Simulation summary

## monoclinic hafnium dioxide, sulfur–calcium defect pair (S_{O}–Ca_{Hf}), charge +4, at a 3-fold site of O, C1 symmetry, atom: the defect's S, with 3 O, 3 Hf and 1 Ca as neighbours
r2SCAN results
remark: the structure may be metastable in r2SCAN
ωE (stiffest axis, all other atoms clamped): 647 cm-1
Einstein wavenumber along the intermediate principal axis (all other atoms fixed): 580 cm-1
Einstein wavenumber along the softest principal axis (all other atoms fixed): 545 cm-1

## baddeleyite (zirconium oxide), substitutional magnesium impurity at the zirconium site (Mg_{Zr}), charge -2, C1 symmetry, atom: the defect's Mg, with 7 O as neighbours
RPBE at r²SCAN's lattice results
ωE (stiffest axis, all other atoms clamped): 309 cm-1

## 4H-carborundum (P6_3mc), oxygen–chlorine defect pair (O_{i}–Cl_{C}), 4H polytype, charge +1, Cs symmetry, atom: the defect's O, with 2 Si as neighbours
r2SCAN results
remark: the structure may be metastable in r2SCAN; may depend on the cell's size and k-points
ωE (stiffest axis, all other atoms clamped): 962 cm-1
Einstein wavenumber along the intermediate principal axis (all other atoms fixed): 486 cm-1
Einstein wavenumber along the softest principal axis (all other atoms fixed): 313 cm-1

## aluminium nitride, silicon–carbon defect pair (Si_{Al}–C_{N}), charge +1, Cs symmetry, atom: the defect's C, with 1 Si and 3 Al as neighbours
RPBE at r²SCAN's lattice results
ωE (stiffest axis, all other atoms clamped): 783 cm-1

## h-boron nitride, carbon–carbon defect pair (C_{N}–C_{B}), at the measured lattice, charge -1, C2v symmetry, atom: the other of the defect's two C, with 1 C and 2 B as neighbours
r2SCAN results
ωE (stiffest axis, all other atoms clamped): 1173 cm-1
Einstein wavenumber along the intermediate principal axis (all other atoms fixed): 1161 cm-1
Einstein wavenumber along the softest principal axis (all other atoms fixed): 410 cm-1

## gallium mononitride, lithium–iron defect pair (Li_{i}–Fe_{Ga}), charge 0, Cs symmetry, atom: the defect's Li, with 3 N, 5 Ga and 1 Fe as neighbours
r2SCAN results
ωE (stiffest axis, all other atoms clamped): 678 cm-1
Einstein wavenumber along the intermediate principal axis (all other atoms fixed): 536 cm-1
Einstein wavenumber along the softest principal axis (all other atoms fixed): 459 cm-1

## θ-aluminium oxide (C2/m), silicon–silicon defect pair (Si_{Al}–Si_{Al}), charge 0, Cs symmetry, atom: the other of the defect's two Si, with 4 O and 1 Si as neighbours
HSE06 at r²SCAN's lattice results
ωE (stiffest axis, all other atoms clamped): 562 cm-1